Simulation summary

SnGeSTe(010) slab (space group Cm, #8), film thickness 8.4 Å
functional: GGA-PBE
mean nearest-neighbor separation: 2.620 Å
slab thickness between the outermost nuclei: 6.581 Å
separation of the closest pair of atoms: 2.421 Å